{"compound": "isolated Nb adatom at a close-packed step edge of Ta(110)", "method": "transition-state theory on RPBE with PBEsol's prefactor", "remark": "the same calculation in r2SCAN+rVV10 missed its lab check on barriers; the prefactor is assumed, and may be tenfold off", "exchange rate per path for step descent at 25 °C [s⁻¹]": 900000, "exchange rate per path for step descent at 100 °C [s⁻¹]": 1.7e+07, "exchange rate per path for step descent at 250 °C [s⁻¹]": 4.8e+08, "exchange rate per path for step descent at 400 °C [s⁻¹]": 3.1e+09}
{"compound": "O_i in a-In-Zn-O (In:Zn = 1:3)", "system": "mean over 5 sites with 2 In + 2 Zn around the defect's anion, Fermi level at the conduction band minimum, against ½O2", "method": "HSE06 hybrid DFT", "remark": "a learned potential made the glass; not checked against measurements, and a related check on crystals missed", "E_form, charge state -2 [eV]": -0.31}
{"compound": "reaction IrCl* → Ir* + Cl* on Al/Ir-terminated IrAl(110) precovered with 6.8 Al(CH3) per nm²", "system": "1.02 nm² cell", "method": "harmonic transition-state theory on RPBE//rev-vdW-DF2", "remark": "only an estimate, as no saddle converged", "log₁₀ of the forward rate constant k_f (s⁻¹) at 200 °C": -8.2, "log₁₀ of the forward rate constant k_f (s⁻¹) at 300 °C": -4.4, "log₁₀ of the forward rate constant k_f (s⁻¹) at 400 °C": -1.7}
{"compound": "Bi/Ir(111) (single adatom, B step, triangular microfacet)", "method": "DFT (PBEsol)", "energy at the lower step edge relative to the terrace [eV]": -0.678}
{"compound": "TiSi (titanium monosilicide)", "space_group": "Pnma, no. 62", "system": "random distribution of silicon vacancies, 6.2 per 100 lattice sites, or 12% of the Si sites, begun with parallel moments, atoms at rest, averaged over directions", "method": "LDA + Kubo-Greenwood on PBEsol geometries", "remark": "may be somewhat high, as the method gives the perfect crystal a resistivity too; the host has few or slow carriers, so it may be off severalfold; relaxed without spin", "spin-resolved residual resistivity for spin aligned with the starting magnetization [micro-ohm cm]": 310, "residual resistivity ρ_↓ of the spin channel antiparallel to the initial magnetic moments [micro-ohm cm]": 310}
{"compound": "amorphous mixed oxide of indium, gallium and zinc in the atomic proportions 3:1:1", "system": "Ga atom (bonded to 5 O; 2.97 Å from the defect) at interstitial H (charge -1; as a hydroxyl; nearest metals Zn at 2.6 Å, In at 2.9 Å, In at 2.9 Å, Ga at 3.0 Å and In at 3.1 Å)", "method": "HSE06 on r2SCAN geometries", "remark": "such values missed their lab check; a learned potential made the glass; it may ionize in a larger cell; metals trap two of the electrons, and in HSE06 such forms are almost never as stable as charge +1", "⁷¹Ga QCC (C_Q) [MHz]": 15.6}
{"compound": "zircon (ZrSiO₄)", "system": "Ta atom occupying a Si lattice site", "method": "HSE06 hybrid DFT", "remark": "a further charge may be stable; this method missed its lab check", "upper limit of the stable charge-state range [e]": 1}
{"compound": "diffusion of the interstitial H along the Σ9 (221)[1-10] symmetric tilt grain boundary in fluorite CoSi2", "method": "DFT (PBEsol)", "remark": "not checked against measurements", "E_seg relative to the same defect in bulk CoSi₂ (negative = bound) [eV]": -0.68}
{"compound": "Si–O bond cleavage in the silicon oxynitride cluster model Si(NH₂)₃-OSiH₃ by H₂PO₄⁻ in aqueous solution", "system": "3 further explicit waters, etchant at 1 mol/L, associative path", "method": "LC-ωPBE-D3(BJ)/SMD//B3LYP-D4", "remark": "this method missed its lab check", "G_rel of the reactant complex (RC) at 25 °C, with the infinitely separated reactants set to zero [kJ/mol]": 9.6, "relative Gibbs energy of TS1 (Si-O bond forming and H transfer, 25 °C, separated reactants taken as zero) [kJ/mol]": 32.8, "ΔG for forming the first intermediate, an adduct, from the separate reactants at 25 °C [kJ/mol]": -21.9, "Gibbs free energy change from the isolated reactants to the second transition state (hydrogen transfer) at 25 °C [kJ/mol]": -8.9, "G_rel of intermediate 2 (adduct, 25 °C, reference: reactants at infinite separation) [kJ/mol]": -36.4, "relative Gibbs energy of intermediate 3 (adduct, 25 °C, separated reactants = 0) [kJ/mol]": -6.9}
{"compound": "amorphous SiO₂ with 4.1 × 10¹⁴ F atoms/cm²", "system": "etch step (*O)2SiF2 + CF3(g) → (*O)SiF2• + *OCF3 (CF3• breaking the Si-O back bond, from the O side), at a site with one Si that starts bonded to F at 1.56, F at 1.58, O at 1.60 and O at 1.61 Å, whose 1.61 Å bond breaks, 1.45 nm² cell", "method": "r2SCAN+rVV10", "remark": "one edge is a state of the slab's back; one patch of a glass that a learned potential made; one site of one small amorphous model; the surface is metastable, as it has a lower form", "calculated energy gap E_g of the thin slab with its surface states prior to the reaction [eV]": 6.49, "calculated thin-slab band gap including surface states at the transition state [eV]": 2.08, "calculated thin-slab band gap including surface states with the products adsorbed [eV]": 2.65}
{"compound": "amorphous In-Ga-O with In:Ga = 1:2", "system": "O atom (bonded to 3 Ga; 2.60 Å from the defect) at interstitial H (charge -1; as a hydroxyl; nearest metals Ga at 2.4 Å, Ga at 2.6 Å, In at 2.7 Å, Ga at 2.9 Å and In at 2.9 Å)", "method": "HSE06 on r2SCAN geometries", "remark": "such values missed their lab check; a learned potential made the glass; metals trap two of the electrons, and in HSE06 such forms are almost never as stable as charge +1; includes a lasting rearrangement of the glass", "¹⁷O quadrupole coupling constant (C_Q) [MHz]": 6.26}
{"compound": "bare Ag(111)", "system": "ordered monolayer of the alcohol C4H10O (R-OH → RO* + ½ H2, R = butyl)", "method": "optB88-vdW on rev-vdW-DF2 geometries", "remark": "this kind of calculation missed its lab check", "surface density that minimises the energy per adsorbed molecule (3.97, 4.63 and 5.56 compared) [molecules/nm²]": 4.63}
{"compound": "reaction Al(hfac)(CH3)* → Al(CH3)* + hfac* on Al/Cu-terminated η2-CuAl(001) (axes b < c < a)", "system": "hfac: hexafluoroacetylacetonate", "method": "harmonic transition-state theory on optB88-vdW//rev-vdW-DF2", "remark": "the same calculation in rev-vdW-DF2 missed its lab check on barriers; a lower path, on which other bonds change too, may exist", "log₁₀ of the forward rate constant k_f (s⁻¹) at 200 °C": -7.2, "log₁₀ of the forward rate constant k_f (s⁻¹) at 300 °C": -3.5, "log₁₀ of the forward rate constant k_f (s⁻¹) at 400 °C": -0.9, "log10 of the reverse rate constant in s⁻¹ at 300 °C, per site at unit coverages": 5.1}
{"compound": "SiO₂ layer on the 4H-SiC(1-100) surface", "system": "O vacancy (charge 0; 4.6 Å into the amorphous SiO2 from the interface; nearest its centre are Si at 1.5 Å, Si at 1.5 Å and O at 2.5 Å) in a stack", "method": "PBEsol on HSE06 geometries", "remark": "atoms' shifts narrowly missed their lab check; one small model of the interface", "defect-induced chemical shift of the silicon 2p binding energy (initial state, one atom, lower-valued of 2 environments at 1.5 Å from the defect centre) [eV]": -0.05, "defect-induced Si 2p BE shift without final-state effects (one atom 1.5 Å from the defect center, higher signed value of the 2 site types there) [eV]": 0.02, "defect-induced O 1s BE shift in the initial-state approximation (one atom, 2.5 Å from the defect center) [eV]": 0.04, "mean defect-induced chemical shift of the oxygen 1s binding energy (initial state, 2 atoms at 2.6 Å from the defect centre) [eV]": 0.07, "defect-induced chemical shift of the oxygen 1s binding energy (initial state, one atom, lower-valued of 2 environments at 2.7 Å from the defect centre) [eV]": -0.03, "defect-induced initial-state O 1s binding-energy shift averaged over 2 atoms 2.7 Å from the defect center (higher-valued of 2 site types at that distance) [eV]": 0.05}
{"compound": "a-GeSe₂", "system": "reaction Se-Se + H2 → Se-H + H-Se of one molecule with one Se-Se bond, at one 2.41 Å bond picked for a low transition state, with the attacked Se bonded to 1 Ge and 1 Se, and the leaving Se to 1 Se and 1 Ge at an angle of 96° to the bond", "method": "r2SCAN on r2SCAN+rVV10 geometries", "remark": "the same calculation in r2SCAN+rVV10 missed its lab check on reaction energies; a learned potential made the glass; other bonds change too", "ΔE_r with respect to the isolated gas molecule and the empty glass host (exothermic if < 0) [eV]": 0.05}
{"compound": "VN", "space_group": "P-6m2", "system": "Ge migration by the vacancy mechanism, on V's site, paired with a vacancy of V", "method": "r2SCAN meta-GGA", "remark": "not checked against measurements; a structure wasn't relaxed in its final electronic state", "vacancy–solute binding energy, positive for attraction [eV]": 0.54}
{"compound": "an adlayer of AlCl on Rh(100)", "system": "1.16 nm² cell", "method": "RPBE//rev-vdW-DF2", "remark": "not checked against measurements; lies above a mixture of thinner and denser layers in rev-vdW-DF2", "coverage-averaged adsorption energy at 3.4/nm², per adsorbate, negative when stable [eV]": -3.32, "coverage-averaged adsorption energy at 5.2/nm², per adsorbate, negative when stable [eV]": -3.31, "coverage-averaged adsorption energy at 12.0/nm², per adsorbate, negative when stable [eV]": -2.40}
{"compound": "NH-terminated TiN(111) (1 ML of NH on the sites of the next N layer)", "system": "Al atom (bonded to 3 C, and to N of the surface) of intact adsorbed AlMe3, coverage 1.08 per nm²", "method": "r2SCAN+rVV10", "remark": "an idealized termination", "length of the shortest aluminum–carbon bond [Å]": 2.00, "largest bond length d(Al–C) [Å]": 2.01, "Al–N(surf) bond length [Å]": 2.04, "height relative to the topmost heavy atom of the surface before adsorption [Å]": 2.2}
{"compound": "GaN(000-1) with adsorbed H", "system": "reaction AlCH3(g) + H* → AlH(CH3)* (insertion in a surface bond) at a surface N atom, H on three top atoms in four, 1.05 nm² cell", "method": "rev-vdW-DF2//r2SCAN+rVV10", "remark": "not checked against measurements", "adsorption energy before reaction (negative if bound) [eV]": -1.56, "reaction energy ΔE, separated reactants → product [eV]": -2.65}
{"compound": "adsorbed CH₃NCH splitting into adsorbed CH₃N and CH on θ-CuAl₂(101) (Al/Cu-terminated)", "method": "harmonic transition-state theory on optB88-vdW//rev-vdW-DF2", "remark": "the same calculation in rev-vdW-DF2 missed its lab check on barriers; a lower path, on which other bonds change too, may exist; a lower minimum than the products' lies just after the saddle", "log10 of the reverse rate constant in s⁻¹ at 300 °C, per site at unit coverages": -3.4}
{"compound": "Ta(CH₃)₃Cl₂/Al₃Ta(110) (Al termination, CH₃CH(CH₂)CH₃ precoverage 3.6 nm⁻²)", "system": "1.4 nm² cell", "method": "RPBE//rev-vdW-DF2", "remark": "the same calculation in rev-vdW-DF2 missed its lab check on clean surfaces; it binds differently on the clean surface", "ΔE_ads relative to the clean surface (positive = weaker adsorption) [eV]": 0.48}
{"compound": "monoclinic (P21/c) ZrO2 with Ga on 3.12% of the cation sites and V on 3.12% of the cation sites", "system": "stress-free, one quasi-random Zr30GaVO64 cell", "method": "HSE06 on r2SCAN+rVV10 geometries", "remark": "not checked against measurements", "highest occupied state relative to that of the ferroelectric Pca2_1 phase (anion alignment) [eV]": 0.03, "ΔE_C relative to the polar Pca21 phase (aligned at the anions) [eV]": 0.04}
{"compound": "Pca2_1 HfO₂ (111) slab in vacuum (2 cation layers)", "system": "polar axis c, with 4 × (O replaced by 2 F) on each face per 45 Å² cell", "method": "r2SCAN+rVV10", "remark": "the same calculation in HSE06 missed its lab check; it may have no barrier to the lower form; only metastable; the k-mesh can miss a band edge", "bulk-referenced ionization potential of the positively polarized surface [eV]": 9.82, "ionisation energy I from bulk E_v at the surface with negative bound charge [eV]": 10.23}
{"compound": "NbN (niobium mononitride)", "space_group": "P-6m2, no. 187", "system": "migration of the Fe interstitial", "method": "RPBE on r2SCAN geometries", "remark": "not checked against measurements", "3D migration barrier [eV]": 2.86, "solution energy at the highest saddle point, relative to bulk Fe [eV]": 9.09}
{"compound": "ordered Hf₀.₅Zr₀.₅O₂", "space_group": "Pc, no. 7", "system": "Al–N defect pair (Al_Hf–N_O), polar orthorhombic phase, Hf and Zr in alternate (001) planes, charge +1, spin 1/2, on the O site with 2 Hf and 1 Zr at a mean 2.11 Å, about C1 symmetry, nucleus: Hf with 7 O at 2.08 to 2.29 Å, 3.13 Å from the atom with the most spin", "method": "DD-PBE0 on HSE06 geometries", "remark": "the isotropic part lacks core polarization", "isotropic hyperfine coupling constant of ¹⁷⁷Hf [MHz]": 24.6, "¹⁷⁷Hf anisotropic hyperfine parameter b (A∥ = a + 2b) [MHz]": 2.21}
{"compound": "hydroxylated (001) face of anatase-phase TiO₂ bearing 4.7 terminal OH groups per square nanometer", "system": "surface Ti atom (bonded to 6 O; 1.5 Å below the adsorbate-free surface's top heavy atom; one of 2 alike) beside intact adsorbed HfBr4, coverage 0.78 per nm²", "method": "r2SCAN+rVV10", "remark": "the real surface's full reconstruction is left out", "length of the shortest titanium–oxygen bond [Å]": 1.82, "largest bond length d(Ti–O) [Å]": 2.13}
{"compound": "Al₂O₃ on InGaZnO₄ (both amorphous)", "system": "Ga atom (bonded to 3 O at 1.80 to 1.94 Å and 1 N at 1.85 Å; bonded to the added N; 0.7 Å into the amorphous InGaZnO4 from the interface) at an O vacancy with 2 N in place of 2 O beside it (charge +2; 0.8 Å into the amorphous InGaZnO4 from the interface) in a stack", "method": "r2SCAN ΔSCF on HSE06 geometries", "remark": "atoms' shifts narrowly missed their lab check; one small model of the interface; includes a wider rearrangement of the stack", "Ga 2p BE shift vs. the same atom without the defect [eV]": 0.72}
{"compound": "initially bare In0.5Ga0.5As(110), after adsorbing 12.3 Cl per nm²", "system": "1.46 nm² cell", "method": "r2SCAN+rVV10", "remark": "a rebuilt layer, which a real surface needn't reach; from a provisional projection; the alloy is an ordered stand-in", "average ICOHP of the Cl-In bonds for added Cl coordinated to 1 In [eV]": -5.16, "mean ICOBI per Cl–In bond, added Cl with 1 In neighbours": 0.76}
{"compound": "ScF3(100) at its fivefold site", "system": "ligand transfer F* + CCl4 → Cl* + CFCl3, which hands Cl to a top Sc atom (originally bonded to 5 F), 1.62 nm² cell", "method": "r2SCAN+rVV10", "change in zero-point energy on adsorption, before reaction [eV]": 0.02, "ZPE(separated products) − ZPE(separated reactants) [eV]": 0.03}
{"compound": "atomic H adsorbed on Al/Ni-terminated NiAl(110) precovered with 3.0 Me-amd per nm²", "system": "1.64 nm² cell, Me-amd: N,N'-dimethylacetamidinate", "method": "rev-vdW-DF2", "closest H(ads)–Ni(surf) contact [Å]": 1.66}
{"compound": "In_Al defect near the interface between amorphous Al₂O₃ and the amorphous In₃GaZn₂O₈ beneath it", "system": "2.0 Å into the amorphous Al2O3 from interface 2, at a site bonded to 4 O, Fermi level at the VBM of amorphous In3GaZn2O8, against tetragonal In and fcc Al", "method": "HISS", "remark": "one site in one model; a hybrid's energy for a metal is a doubtful reference; not checked against measurements", "E_form(q = 0) [eV]": 4.88}
{"compound": "bilayer of GaSe-type GaInS2 (S-In-Ga-S from the bottom) on PtSe2 sliding from AbC AccA to AbC BaaB stacking", "system": "sites lettered from the bottom, anions in capitals, strained to a common lattice", "method": "DFT-LDA", "remark": "not checked against measurements; the LDA lacks long-range dispersion", "interlayer binding energy (in AbC AccA stacking) [meV/Å²]": 11.44}